Simulation summary

| compound | symmetry | case | functional | remark | result |
|---|---|---|---|---|---|
| aniline adsorbed on GaN(0001), with three Cl for every four top Ga atoms | - | coverage 0.95 per nm², intact | ωB97M-V//r2SCAN+rVV10 | not checked against measurements; the slab has an unscreened polarization field; a bond of the surface opens | adsorption energy (negative if bound) -0.85 eV |
| SiO2 | P3121 | (10-10) surface, α-quartz structure, 17.0 Å slab, relaxed in the 1×1 cell, a corrugated cut whose sides interlock by 1.15 Å, with O outermost on both sides, on one of the slab's two faces, for the O atom 1.35 Å below the outermost atom | r²SCAN | the slab may have begun to change phase, so it may depend on the thickness; may depend on the slab's thickness | outward displacement from the bulk site -0.51 Å; lateral displacement from the bulk site 1.95 Å; Bader charge -1.61 e; shortest O-Si distance 1.63 Å |
| alpha-Al₂O₃ | - | (Ca_Al + N_O) complex, charge -1, spin 1/2, about C1 symmetry, nucleus: N with 3 Al at 1.86 to 1.96 Å and 1 Ca at 2.31 Å, part of the defect and with the most spin | HSE | - | net p spin on the atom (in its PAW sphere) 0.542 electrons |
| amorphous indium gallium zinc oxide with an atomic ratio of In:Ga:Zn = 1:3:6 | - | Zn atom (with a share of the trapped electrons; neighbours O at 1.99, 2.05 and 2.11 Å; nearest metal Ga at 2.41 Å; 4.47 Å from the defect) at an O vacancy holding one H (charge -1; as H on metal; the missing O was bonded to 1 Ga and 3 Zn; nearest metals Ga at 1.8 Å, Zn at 2.0 Å, Zn at 2.0 Å, Zn at 2.6 Å and In at 3.3 Å) | r²SCAN | such values missed their lab check; a learned potential made the glass; it may ionize in a larger cell; metals trap two of the electrons, and in HSE06 such forms are almost never as stable as charge +1 | quadrupole coupling C_Q of ⁶⁷Zn 29.9 MHz; field-gradient asymmetry η 0.46 |
| H₂O(a) → OH(a) + H(a) on Ru(101̄5) precovered with 1.2 2,4-dimethylpentadienyl/nm² | - | 1.69 nm² cell, dmpd: 2,4-dimethylpentadienyl | harmonic transition-state theory on optB88-vdW//rev-vdW-DF2 | the same calculation in rev-vdW-DF2 missed its lab check on clean surfaces' barriers | log10 of the forward rate constant in s⁻¹ (200 °C) 7.9; log10 of the forward rate constant in s⁻¹ (300 °C) 8.7; log10 of the forward rate constant in s⁻¹ (400 °C) 9.3; log10 of the backward rate constant in s⁻¹ (300 °C, per site at unit coverages) 1.3 |
| gas-phase dissociation TiCl3(Me-amd) → TiCl2(Me-amd) + Cl | - | Me-amd: N,N'-dimethylacetamidinato | B2GP-PLYP-D3(BJ)//ωB97X-D3(BJ) | not checked against measurements | bond dissociation energy at 0 K 3.55 eV |
| amorphous indium gallium zinc oxide with an atomic ratio of In:Ga:Zn = 3:1:1 | - | O atom (neighbours Zn at 1.84 Å (which has 4 O), Ga at 1.87 Å (4 O), In at 2.16 Å (6 O); 2.16 Å from the defect) at an O vacancy (charge +2; the missing O was bonded to 1 In, 1 Ga and 1 Zn; nearest metals In at 2.1 Å, Ga at 2.1 Å, Zn at 2.4 Å, In at 3.2 Å and Ga at 3.3 Å) | HSE06 ΔSCF on r2SCAN geometries | not checked against measurements; a learned potential made the glass; without the cell's charged background, about 0.2 eV higher per unit of positive charge | core-level O 1s binding-energy shift (relative to its element's mean in the defect-free film) 0.29 eV |
| In substituted for one Ti atom 4.2 Å below the TiN(100) surface | - | - | rev-vdW-DF2 | - | height of In above the clean surface's top atoms -4.25 Å; displacement of In from the lattice site 0.00 Å; distance from In to the nearest N 2.17 Å; Bader charge of In 1.57 e; largest displacement of a host atom 0.13 Å |
| amorphous Ga-Zn-O with Ga:Zn = 2:1 | - | Ga atom (bonded to 4 O at 1.83 to 1.95 Å), quenched structure 8, no defects | HSE06 on r2SCAN geometries | such values missed their lab check; a learned potential made the glass | quadrupole coupling C_Q of ⁷¹Ga 26.7 MHz |
| β-Si₃N₄(0001) with 6.0 NH₂/nm² and 6.0 NH/nm² | - | band of the Si-N stretch of NH2 bonded to Hf and Si (4 modes per cell) at the reacting site after the step N-H* + HfCl4 → N-HfCl3* + HCl, cell area 1.5 nm² | r2SCAN+rVV10 | such values missed their lab check in r2SCAN+rVV10; the product may have lower forms | harmonic wavenumber of the band's lowest mode 770 cm-1; harmonic wavenumber of the band's highest mode 841 cm-1; harmonic wavenumber (as seen by a field normal to the surface) 829 cm-1; harmonic wavenumber (as seen by a field parallel to the surface) 796 cm-1 |
| HfO₂(1̄11) (monoclinic, fluorinated, 18.3 F/nm²) | - | one impact of a neutral 50 eV Ar atom, incident along the surface normal, path 1.88 Å from F at 1.8 Å above the top and 1.18 Å from F at 1.2 Å above the top, substrate at 0 K, depths relative to the highest host atom, positive downward | r2SCAN molecular dynamics | one trajectory, not a mean | depth of the projectile (at 30.8 fs) -0.52 Å; depth of the projectile (at 151.4 fs) 0.81 Å; depth of the projectile (at 271.1 fs) -1.42 Å; depth of the projectile (at 325.1 fs) -2.82 Å; depth of the projectile (at 397.1 fs) -4.80 Å |
| SiC | F-43m | Cr on Si's site at the C core of the Lomer edge dislocation, Burgers vector 1/2⟨110⟩, line along ⟨110⟩, glide plane (001), core structure: 5/7 ring, one defect per 12.3 Å of line | r²SCAN | this method missed its lab check in Si; the crystal between the cell's cores is strongly sheared | binding energy to the dislocation (positive if they attract, charge 0) 0.69 eV |
| amorphous indium gallium zinc oxide with an atomic ratio of In:Ga:Zn = 2:3:1 | - | O atom (neighbours Zn at 2.06 Å (which has 5 O), In at 2.14 Å (5 O), In at 2.17 Å (6 O), In at 2.30 Å (6 O)), pristine, quenched model 8, 1 eV broadening, energies calibrated against the measured ZnO peak | r2SCAN with half a core hole | not checked against measurements; a learned potential made the glass | peak cross-section of the O K-edge absorption (1st of 4 peaks) 1.18 Mb; peak cross-section of the O K-edge absorption (2nd of 4 peaks) 1.21 Mb; peak cross-section of the O K-edge absorption (3rd of 4 peaks) 0.86 Mb; peak cross-section of the O K-edge absorption (4th of 4 peaks) 0.46 Mb |
| P substituting for Al at the coincidence interface of RuAl(110) with Ta-terminated WC-type TaN(0001) | - | one solute atom per 1.51 nm², matched at 6:10 surface cells, rotated by 24.7°, TaN strained by 1.6% and -0.5% | r²SCAN | not checked against measurements; an idealized interface, with no sites tried inside the TaN; the host has moments that may be an artifact; may not be fully relaxed; the conductor would break within itself first | free-surface segregation energy from a substitutional site in bulk RuAl (negative if bound) (solute on the RuAl fracture surface) -0.71 eV |
| Si | No. 227 | substitutional Mo on the Si site at the 90° Shockley partial dislocation, Burgers vector 1/6⟨112⟩, line along ⟨110⟩, glide plane (111), core structure: glide set, with the double-period reconstruction, one defect per 15.4 Å of line | HSE06 on r2SCAN geometries | not checked against measurements | most stable charge state (at the core, Fermi level at mid-gap) -1 e; most stable charge state (in the bulk, Fermi level at mid-gap) 0.00 e; transition level above the bulk valence band (0/-1, at the core) 0.44 eV; transition level above the bulk valence band (0/-1, in the bulk) 1.12 eV |
| Al(111) (clean surface) | - | ordered monolayer of the phosphonic acid C6H7O3P (R-PO(OH)2 → RPO3H* + ½ H2, R = phenyl), coverage 4.15 molecules nm⁻², 2 per surface cell | rev-vdW-DF2 | this kind of calculation missed its lab check | monolayer thickness (from the uncoated surface's top atom to the molecules', not counting H) 7.0 Å |
| B1-phase ZnO with Zr occupying 4.17% of the cation sites and 4.17% of the cation sites vacant for charge compensation | - | zero external stress, random alloy modelled by one Zn₄₄Zr₂O₄₈ SQS | r²SCAN | the same calculation in r2SCAN+rVV10 missed its lab check | energy relative to the wurtzite phase 125.6 meV per formula unit |
| the transition state of the gas-phase protolysis SiH3N(CH3)2 + CH3CH(CH3)OH → SiH2(N(CH3)2)(OCH(CH3)2) + H2 | - | singlet path | ωB97X-D3(BJ) | - | H-H distance (forming bond) 1.15 Å; H-H Mayer bond order (forming bond) 0.38 |
| wurtzite AlN | P63mc | Sc on Al's site next to Zr on Al's site, charge -1, spin 1, about Cs symmetry, nucleus: Al with 4 N at 1.83 to 1.90 Å, 3.24 Å from the atom with the most spin, mean of 2 alike | PBEsol on HSE06 geometries | the isotropic part lacks core polarization | isotropic ²⁷Al hyperfine coupling a 12.0 MHz; axial ²⁷Al hyperfine coupling b (A∥ = a + 2b) 0.69 MHz |
| the aqueous half-reaction [WOF4(OH)]⁻ + e⁻ ⇌ [WOF4(OH)]²⁻ | - | - | r2SCAN-D4/SMD//B3LYP-D4 with 12 explicit outer waters | the method's mean absolute error on like measurements is 0.30 V | standard reduction potential vs SHE -0.54 V |
| molybdenum silicide MoSi₂ | No. 139 | Oᵢ, at 1 bar O₂, assuming no compound formation | r²SCAN | not checked against measurements | log10 of the solubility in O atoms per host atom (100 °C) -21.0; log10 of the solubility in O atoms per host atom (400 °C) -13.8; log10 of the solubility in O atoms per host atom (800 °C) -10.3 |
| crystalline BP (F-43m) containing 3.12 Te_P impurities per hundred P sites (1.3×10²¹ cm⁻³) | - | periodic dopants in the neutral charge state, lattice vectors of the r2SCAN-relaxed undoped host, spin-orbit effects omitted | TASK on r2SCAN geometries | the same calculation in HSE06 missed its lab check | calculated change in the band gap (undoped host with as many electrons in jellium) -0.019 eV; optical effective mass (undoped host with as many electrons in jellium) 0.386 m_e; unscreened plasma energy (undoped host with as many electrons in jellium) 2.19 eV |
| reaction Rh(EtCp)(cod)* → Rh(cyclo[CH2CH2CHCHCH2CHCHCH])(EtCp)* + H* on Rh(211) precovered with 1.1 (EtCp) per nm² | - | 1.78 nm² cell, cod: 1,5-cyclooctadiene | harmonic transition-state theory on optB88-vdW//rev-vdW-DF2 | the same calculation in rev-vdW-DF2 missed its lab check on clean surfaces' barriers; may be too fast, as any rise to the separated fragments isn't counted | log10 of the reaction probability per collision from the gas (300 °C, if the layer doesn't block it) 0.0 |
| rock salt AlN with C on 2.08% of the anion sites and O on 2.08% of the anion sites | - | Al₄₈CN₄₆O cell at its equilibrium lattice parameters | HSE06 on r2SCAN+rVV10 geometries | not checked against measurements | highest filled level relative to the wurtzite phase's (aligned at the anions) 0.60 eV; lowest empty level relative to the wurtzite phase's (aligned at the anions) 1.33 eV |
| amorphous indium gallium zinc oxide with an atomic ratio of In:Ga:Zn = 1:2:1 | - | In atom (bonded to 6 O at 2.10 to 2.32 Å), quenched structure 5, no defects | r²SCAN | such values missed their lab check, which had only other elements; a learned potential made the glass | quadrupole coupling C_Q of ¹¹⁵In 229 MHz; field-gradient asymmetry η 0.29 |
| bare (110)-oriented Mo | - | band of the rock of CH3 bonded to C (mixed with the C-C stretch of CH3 bonded to C; the 3rd highest in wavenumber of 3 such; 2 modes per cell) at the reacting site after the step AlMe2(OiPr) → AlMe(OiPr)* + Me*, cell area 1.1 nm² | r2SCAN+rVV10 | such values missed their lab check in r2SCAN+rVV10; the product may have lower forms | harmonic wavenumber (intensity-weighted mean) 912 cm-1; harmonic wavenumber with D in place of H 685 cm-1 |
| reaction Al(N(CH₃)₂)(Cp)* → Al(N(CH₃)₂)* + (Cp)* on Al-terminated Ni₂Al₃(101̄1) | - | - | harmonic transition-state theory on rev-vdW-DF2 | this method missed its lab check on barriers | log10 of the forward rate constant in s⁻¹ (200 °C) 6.5; log10 of the forward rate constant in s⁻¹ (300 °C) 7.8; log10 of the forward rate constant in s⁻¹ (400 °C) 8.7; log10 of the backward rate constant in s⁻¹ (300 °C, per site at unit coverages) 5.4 |
| amorphous In-Ga-O with In:Ga = 1:2 | - | In atom (bonded to 5 O; 3.16 Å from the defect) at interstitial H (charge -1; as a hydroxyl; nearest metals Ga at 2.5 Å, Ga at 2.6 Å, In at 2.7 Å, In at 3.2 Å and Ga at 3.2 Å) | r²SCAN | not checked against measurements; a learned potential made the glass; metals trap two of the electrons, and in HSE06 such forms are almost never as stable as charge +1; without the cell's charged background, about 0.2 eV higher per unit of positive charge; with the core hole its sign may differ | initial-state In 1s binding-energy shift (relative to its element's mean in the defect-free film) 0.42 eV; initial-state In 1s binding-energy shift (relative to the same atom without the defect) -0.01 eV |
| GaSb | F-43m | in compression along [111], other stresses relaxed | r²SCAN | past the first instability in r2SCAN | volume change (at 16% compressive strain) -7.9 %; volume change (at 18% compressive strain) -8.9 %; volume change (at 20% compressive strain) -9.4 % |
| amorphous In-Zn-O with In:Zn = 5:1 | - | In atom (bonded to 6 O; 3.92 Å from the defect) at interstitial H (charge -1; as H on metal; nearest metals In at 1.8 Å, In at 2.1 Å, In at 2.8 Å, In at 3.1 Å and In at 3.2 Å) | r²SCAN | such values missed their lab check, which had only other elements; a learned potential made the glass; usually not the lowest form at this charge; the sign means little, as η is near 1 | quadrupole coupling C_Q of ¹¹⁵In -206 MHz; field-gradient asymmetry η 0.97 |
| amorphous In-Ga-O with In:Ga = 1:1 | - | O atom (bonded to 3 In and 1 Ga; 3.32 Å from the defect) at an O vacancy with one H 2.1 Å away (charge -1; as H on metal; the missing O was bonded to 1 In and 2 Ga; the metals nearest to the vacant site are Ga at 1.4 Å, In at 1.7 Å, Ga at 2.5 Å, Ga at 3.4 Å and Ga at 3.4 Å) | r²SCAN | such values missed their lab check; a learned potential made the glass; the structure isn't a minimum in HSE06; metals trap two of the electrons, and in HSE06 such forms are almost never as stable as charge +1 | quadrupole coupling C_Q of ¹⁷O -3.74 MHz; field-gradient asymmetry η 0.43 |
| amorphous-phase Y₂Si₂O₇ | - | reaction Si-O + NH3 → Si-NH2 + H-O of one molecule with one Si-O bond, for cleavage of one typical Si–O bond of length 1.64 Å, Si center bound to 4 O, departing O bound to 1 Si and 2 Y, angles at O of 121° and 128° to the bond | rev-vdW-DF2 on r2SCAN+rVV10 geometries | the same calculation in r2SCAN+rVV10 missed its lab check on reaction energies; a learned potential made the glass; other bonds change too; the search is unsure in glasses with a metal | reaction energy (from the free gas and the empty glass, negative if favourable) 1.42 eV |